Calculated properties

formula & system & theory & Zn-O distance in the transition state (breaking bond) [Å] & magnitude of the transition state's imaginary frequency (rigid slab) [cm-1] & net Bader charge on the adsorbate in the transition state [e] & zero-point correction to the forward barrier [eV] \\
\hline
the reaction Zn(acac)* → Zn* + acac* on Ni(111) & acac: acetylacetonate & rev-vdW-DF2 & 2.07 & 91 & -0.55 & -0.08 \\